Calculated properties

According to RPBE on r²SCAN geometries, Se substituting for Ta at the (112) coherent twin boundary in tantalum metal (space group Im-3m) (translated along the interface relative to the ideal geometry) (remark: not checked against measurements; the reference site may not be converged) has a segregation energy at the site closest to the fault plane (negative = bound) of -0.198 eV and a segregation energy at the lowest-energy site near the fault (negative = bound) of -0.334 eV.
According to LAK + Landauer transport, substitutional Zn on Sc sites at the Σ5 (310)[001] STGB in L1₂ Al3Sc (0.95 solute atoms/nm²) (remark: the same calculation in r2SCAN missed its lab check on pure metals' clean boundaries; may not be converged) has a ΔRA relative to the clean boundary of -0.020 fΩ m², an AR of 1.79 fΩ m², a mean probability of electron backscattering at the interface of 50.8 % and a G/A (Landauer) of 0.2844 ×10¹⁵ S/m².
At the rev-vdW-DF2 on r²SCAN+rVV10 geometries level, the reaction Si-Si + CH3OH → Si-OCH3 + H-Si of one molecule with one Si-Si bond in hydrogenated amorphous silicon, with 10% H (modelled as H12Si108) (at one 2.29 Å bond picked as typical, with the attacked Si bonded to 2 H and 2 Si, and the leaving Si to 4 Si at angles of 101°, 103° and 132° to the bond) (remark: barely checked against measurements; a learned potential made the glass; other bonds change too; probably about 0.2 eV too low, to judge by coupled cluster on molecules; the highest of 2 saddles; the attacked bond doesn't fully break; a higher saddle may lie on the way) shows a reaction barrier measured from the molecule's most stable state beside the bond of 1.57 eV.
At the HSE level, a Fe dopant on a La site in hexagonal lanthanum(III) oxide (space group P-3m1) (total magnetization (μB): 5 for q = 0, 4 for q = -1) shows a (0/1-) acceptor level above the valence band of 3.10 eV and a (0/1-) acceptor level below the conduction band of 2.14 eV.
According to RPBE//rev-vdW-DF2, *AlHF → *AlH + *F on NiAl(100) (Al-terminated) (remark: this method puts whole depositions too far uphill) has a reaction energy relative to isolated adsorbed species, without coadsorbate interactions of -0.32 eV.
According to DLPNO-CCSD(T)/CBS//B3LYP-D4 plus ωB97M-V/SMD solvation, the aqueous cleavage of the Si-H bond of Si(SiH3)3-H (a cluster model of silicon) by HF (2 further explicit waters, etchant at 1 mol/L, associative path) (remark: this method missed its lab check; the change with temperature is unreliable) has a log10 of the reaction rate per bond in 1/s from the Eyring equation at 80 °C with 1 M etchant of -10.7.
According to r²SCAN ΔSCF on r²SCAN+rVV10 geometries, a surface C atom (bonded to 3 C, and to Si of the adsorbate; 0.1 Å above the adsorbate-free surface's top heavy atom) beside the adsorbed product of the step C-H* + SiMe3(NMe2) → C-SiMe3* + HNMe2 on fully hydrogen-passivated diamond(111) surface, one H on every top C (surface coverage 1.14 nm⁻²) (remark: its lab check passed, but had no case like this; the product may have lower forms) has a BE(C 1s) relative to E_vac of the surface prior to adsorption (single-line experimental calibration) of 288.11 eV, a C 1s relative binding energy (substrate line set to zero) of -0.09 eV, a C 1s core-level shift excluding final-state screening, relative to the same line of the substrate of 0.15 eV and a final-state contribution to the C 1s core-level shift relative to the substrate peak of -0.24 eV.
According to PBE0-D3(BJ)//ωB97X-D3(BJ), the homogeneous gas reaction Nb(CH3O)5 + OH → Nb(CH3O)4(HCHO) + H2O (abstraction route) (remark: the same calculation in ωB97M-V missed its lab check on activation energies) has a ΔH‡(298 K) relative to separated reactants on the doublet surface of -75.9 kJ mol⁻¹.
At the r²SCAN + harmonic transition-state theory level, near-interface oxygen vacancy in a-La2O3/a-SiO2 (1.2 Å into the amorphous SiO2 from interface 1, total charge 0, reaction: Si-Si + H2O → Si-OH + H-Si) (remark: one path at one site in one model; a route with other bond changes is lower; the reactants have a lower arrangement; only H's modes are counted; no tunnelling; not checked against measurements) shows a forward kinetic isotope effect, k_H/k_D, at 125 °C of 4.8 and a forward kinetic isotope effect, k_H/k_D, at 400 °C of 2.7.
According to r²SCAN, the recoil ejection of GeBr from the surface of (100) germanium substrate, originally bare with buckled dimers in a p(2×2) pattern, that has taken up 0.8 × 10¹⁴ HBr/cm² (GeBr group with 3 Ge–Ge bonds to the solid and its Ge at 2.23 Å below the outermost atom, launched as a whole along the outward normal, 1.28 nm² surface cell, T = 0 K) (remark: this method missed its lab check on differences between elements' cohesive energies) has a single-point removal energy of neutral GeBr with no geometry optimization of 5.02 eV.
At the transition-state theory with Eckart tunneling on PBE0-D3(BJ)//ωB97X-D3(BJ) level, the gas-phase reaction SiHF2CH3 + HF → SiHF3 + CH4 (remark: the same calculation in ωB97M-V missed its lab check on rates) shows a log10(k_∞/cm³ molecule⁻¹ s⁻¹) at 100 °C of -30.9, a log10(k_∞/cm³ molecule⁻¹ s⁻¹) at 200 °C of -27.3, a log10(k_∞/cm³ molecule⁻¹ s⁻¹) at 300 °C of -24.8 and a log10(k_∞/cm³ molecule⁻¹ s⁻¹) at 400 °C of -23.1.
At the r²SCAN level, an In atom (bonded to 4 O; to 5 O without the defect; 2.51 Å from the defect) at an O vacancy (charge +2; the missing O was bonded to 3 In and 1 Zn; nearest metals Zn at 2.2 Å, In at 2.4 Å, In at 2.5 Å, In at 2.6 Å and In at 3.0 Å) in amorphous In-Ga-Zn oxide (In:Ga:Zn = 5:1:3) (remark: not checked against measurements; a learned potential made the glass; without the cell's charged background, about 0.2 eV higher per unit of positive charge; with the core hole its sign may differ) shows an initial-state In 1s core-level binding energy shift relative to the In average in the defect-free film of 0.31 eV and an initial-state indium 1s core-electron binding energy minus that of the same atom without the defect of 0.40 eV.
According to PBEsol on r²SCAN geometries, Zn dissolved in molybdenum hemicarbide (space group Pbcn) (rich limits from the elemental reference phases or the onset of spontaneous vacancy formation, neglecting secondary compound phases) (remark: the same calculation in r2SCAN missed its lab check) has an equilibrium activation energy for diffusion by the Mo vacancy mechanism, relative to its most stable site (Mo-rich limit) of 5.58 eV and an equilibrium E_a for Mo-vacancy-assisted diffusion from the ground-state site, C-rich of 5.27 eV.
According to harmonic transition-state theory on optB88-vdW//rev-vdW-DF2, the reaction Cu(CH3CH(CH2)CH3)* + H* → Cu* + CH3CH(CH3)CH3* on Al/Cu-terminated θ-CuAl2(101) (remark: the same calculation in rev-vdW-DF2 missed its lab check on barriers; a bond is so stretched that an adsorbate may be little more than its pieces; the barrier may be far too high, as the path may not begin at the reactant's lowest pose; the path may not begin at the reactant's pose) has a log10 of the forward rate constant in s⁻¹ at 200 °C, per site at unit coverages of 2.4, a log10 of the forward rate constant in s⁻¹ at 300 °C, per site at unit coverages of 4.3 and a log10 of the forward rate constant in s⁻¹ at 400 °C, per site at unit coverages of 5.7.
According to a collision-limit estimate on ωB97M-V//PBE0-D3(BJ), the gas-phase reaction W(O)Me4 → W(O)Me3 + Me (remark: not checked against measurements) has a maximum possible log10 k∞ at 200 °C, k∞ in s⁻¹ of -1.7, a maximum possible log10 k∞ at 300 °C, k∞ in s⁻¹ of 1.9 and a maximum possible log10 k∞ at 400 °C, k∞ in s⁻¹ of 4.4.
According to LAK on r²SCAN geometries, an O atom (neighbours Ga at 1.83 Å (which has 4 O), Zn at 1.88 Å (2 O), In at 2.14 Å (5 O); 2.95 Å from the defect) at an O vacancy holding one H (charge 0; as H on metal; the missing O was bonded to 2 In, 1 Ga and 1 Zn; nearest metals Zn at 1.7 Å, Ga at 1.9 Å, In at 2.3 Å, In at 2.6 Å and In at 3.9 Å) in low-density amorphous structure of InGaZnO4 at 5.24 grams per cubic centimetre (remark: not checked against measurements; a learned potential made the glass; this form is never the stable one in HSE06) has a ¹⁷O isotropic hfcc of -13.4 MHz, a smallest-magnitude ¹⁷O A-tensor principal component of -6.9 MHz, an oxygen-17 principal hyperfine parameter A of intermediate magnitude of -7.1 MHz and a largest-magnitude principal component of the oxygen-17 hyperfine interaction of -26.3 MHz.
According to RPBE//rev-vdW-DF2, Ru(Me-amd)(CO)2 adsorbed on Ru(10-15) precovered with 23.6 B per nm² (1.69 nm² cell, Me-amd: N,N'-dimethylacetamidinate) (remark: the same calculation in rev-vdW-DF2 missed its lab check on clean surfaces; the search may have missed a lower arrangement of the layer; it binds differently on the clean surface) has a ΔE_ads relative to the clean surface (positive = weaker adsorption) of 0.06 eV.
At the HSE level, the Pt interstitial in α-gallia (remark: a lower state may be missing; a further charge may be stable; this method missed its lab check) shows a lowest stable charge state of 0.00 e.
At the BEEF-vdW on rev-vdW-DF2 geometries level, an ordered monolayer of the phosphonic acid C18H39O3P (R-PO(OH)2 → RPO3* + H2, R = octadecyl) on bare Rh(111) substrate (areal density 3.22 nm⁻², 1-molecule supercell) (remark: this kind of calculation missed its lab check; such changes were mostly too negative) shows a coating-induced work function change of -0.60 eV.
At the ωB97M-V/C-PCM//B3LYP-D4 level, the aqueous oxidation of the Ge-Si bond of GeH2-Si on an edge of a ten-atom cage cut from silicon and capped with H, as on a (100) face, with Si elsewhere (a cluster model of SiGe) by peracetic acid (stepwise oxidative pathway, 1 M etchant, 3 added explicit waters) (remark: this method missed its lab check; the change with temperature is unreliable; ωB97M-V's barriers for Ge and SiGe are far above those from measured etch rates) shows a log10 of the reaction rate per bond in 1/s from the Eyring equation at 80 °C with 1 M etchant of -7.3.
According to r²SCAN+rVV10, a cluster of 6 Mn atoms on adsorbate-free Si(100) in the p(2×2) buckled-dimer reconstruction (most stable of the structures adsorbed flat) (remark: an atom lies within the surface; the flat form isn't level) has a shortest Mn-Mn distance in the cluster of 2.62 angstrom, a minimum distance to surface Si atoms of 2.44 angstrom, a sum of the Bader charges of the cluster atoms of 3.31 e, a net spin magnetization of the cluster by Hirshfeld partitioning of 0.0 μB and an adhesion energy relative to the free cluster frozen in its supported geometry (positive = bound) of 14.51 eV.
At the r²SCAN level, amorphous TaB2 with one added P atom (seeded in the largest open-volume sites and relaxed, site-averaged) (remark: a learned potential made the glass) shows a net atomic charge of P from Bader analysis, saddle point of the easiest hop of -0.95 e, a V_B(P) at the TS of the lowest-E_a hop of 15.0 Å3, a magnetic moment of P at the saddle point of the lowest-barrier hop of 0 μB and a P nearest-neighbor distance in the transition state of the easiest hop of 1.89 angstrom.
At the ωB97M-V//r²SCAN+rVV10 level, the etch reaction LaCl3(s) + CH3OH(g) → LaCl2(OCH3)(g) + HCl(g) of bulk LaCl3 (space group P63/m) (remark: only r2SCAN+rVV10 has a lab check's verdict) shows an overall reaction energy per removed atom of 4.21 eV.
At the r²SCAN level, Sc on Si's site next to interstitial C in 4H-SiC (space group P63mc) (on the quasi-cubic site of Si, net spin 0 μB at charge +3 and 1 μB at charge +2) (remark: the same atoms are lower as another defect; one charge is never the lowest (negative U); an unsure charge correction; one charge would lose its carrier to a band) shows a generalized coordinate change ΔQ, charge states +3/+2 of 0.83 amu^½ Å and a maximum displacement of any atom between the q = +3 and q = +2 geometries of 0.08 angstrom.